crystal & space group & functional & result \\
\hline
C13H11CuN3O5S & P1 & r2SCAN+rVV10 shifted to the HSE06 gap & refractive index for 589 nm light polarised parallel to the a-axis 1.64; principal refractive index at 589 nm (7° from b) 1.84; refractive index n for 589 nm light polarised almost normal to the a–b plane 1.93 \\
CsKVS3 & C2/m & r2SCAN+rVV10 & mean atomic volume 29.7 Å3/atom \\